First-principles data

## an O vacancy with added S near the interface of amorphous SiO2 on amorphous InGaZnO4, 1.3 Å into the amorphous InGaZnO4 from interface 1
HSE06 results
remark: one site in one model; a metastable level; the glass itself may hold the carrier; includes a wider rearrangement of the stack; this method missed its lab check
transition level above valence band of amorphous InGaZnO4 (+4/+3): 2.15 eV
transition level above valence band of amorphous InGaZnO4 (+2/+1): 2.52 eV

## O vacancy decorated with 2 F atoms near the amorphous Al$_2$O$_3$/amorphous InGaZnO$_4$ interface, in the amorphous InGaZnO$_4$, 0.7 Å away from interface 2
HISS results
remark: one site in one model; a metastable level in HSE06; the same calculation in HSE06 missed its lab check
transition level above valence band of amorphous InGaZnO4 (+2/+1): 2.05 eV
transition level above valence band of amorphous InGaZnO4 (+1/0): 1.76 eV

## vacant O site near the boundary between non-crystalline HfO$_2$ and non-crystalline InGaZnO$_4$, site with 1 Ga, 2 In and 1 Zn neighbors in amorphous InGaZnO$_4$, 2.8 Å away from interface 2
HISS results
remark: one site in one model; one charge is only metastable; the glass itself may hold the carrier; the defect moves or rebonds away from this site; not converged with the cell's size; a lower structure may be missing; the same calculation in HSE06 missed its lab check
transition level above valence band of amorphous InGaZnO4 (+2/0): 3.78 eV